DFT results

r²SCAN+rVV10 gives chalcopyrite CuBSe$_{2}$ a volume of 16.7 Å³/atom.
r²SCAN+U gives Li$_{3}$Mg$_{2}$Cr$_{3}$O$_{8}$ (F222, orthorhombic) an energy of formation of -2.56 eV/atom.
DD-r²SCANH with spin-orbit coupling predicts that cesium thioantimonate(V) (Cs$_{3}$SbS$_{4}$) (Pnma, orthorhombic) has a calculated band gap of 4.59 eV.
r2SCAN predicts that RbLaS2 (R-3m) has an energy to give off solid S of 3.86 eV per atom and a mass that the first step gives off as S of 11.1 %.